First-principles data

r2SCAN meta-GGA run on TiO2 (#62), (001) surface, d_slab = 18.1 Å finished: mean nearest-neighbour (NN) spacing = 1.837 Å, distance between the top and bottom atomic planes of the slab = 16.86 Å, smallest interatomic separation = 1.777 Å
HSE12s run on Zr2WVC4 (#160) finished: calculated bandgap energy = 0.00 eV
r2SCAN meta-GGA run on B8 BaO, (11-20) surface, d_slab = 3.7 Å finished: IP = 2.05 eV; vs expt.: BaO (Fm-3m): ionisation energy 5 eV (photoemission threshold)
vdW-DF-cx run on Hf2TaS4Se2 (#12), freestanding sheet, thickness of 3 layers finished: calculated bandgap energy = 0.00 eV
PBEsol+D3(BJ) run on AsSeCl (#11), freestanding sheet, thickness of 2 layers finished: IP = 5.74 eV
PET-OMat-S (machine-learned potential) run on Au2In (#140), (101) surface, d_slab = 11.4 Å finished: surface energy γ = 0.56 J m⁻²
r2SCAN meta-GGA run on YScInAl (#216), (110) surface, d_slab = 12.5 Å finished: mean nearest-neighbour (NN) spacing = 3.057 Å, distance between the top and bottom atomic planes of the slab = 10.53 Å, smallest interatomic separation = 3.019 Å
GW (G0W0 from PBE) run on LiScPtGe (#216), Si at the Ge position, 1-in-8 replacement finished: calculated largest gap near E_F = 1.244 eV, calculated ε(lowest unoccupied) − ε(highest occupied) = 1.244 eV
optB88-vdW run on Ti3Mo2Al (P4/mmm), (110) surface, 9.1 Å film finished: work function φ = 4.27 eV
PET-OMat-S (machine-learned potential) run on MgCoAs (#62) finished: formation energy per atom = -0.38 eV/atom
DFT (PBEsol) run on RuAgF6 (P-31c), Co substituting for Ru, 1 in 6 finished: calculated largest gap near E_F = 0.509 eV, calculated ε(lowest unoccupied) − ε(highest occupied) = 0.000 eV
DFT (PBEsol) run on Ta3CN2 (#187), H at the N position (site 1 of 2), 1-in-16 replacement finished: density of states within about 0.4 eV of the Fermi energy = 0.355 states/eV per atom
r2SCAN meta-GGA run on La5GaSe4 (#87) finished: formation energy per atom = -1.97 eV/atom
HSE06 hybrid DFT run on Pb3SeTe2 (#2), neutral Te self-interstitial, 24-atom host supercell finished: calculated largest gap near E_F = 0.568 eV, calculated ε(lowest unoccupied) − ε(highest occupied) = 0.568 eV
r2SCAN meta-GGA run on WCo5 (#189) (remark: doubtful) finished: average volume per atom = 11.3 Å3/atom
vdW-DF2 run on Y6RuO12 (#148) finished: density of states within about 0.4 eV of the Fermi energy = 0.260 states/eV per atom, spin polarisation of the electronic states near the Fermi level = 76.67 %, highest spin magnetic moment among all atomic sites = 1.360 μ_B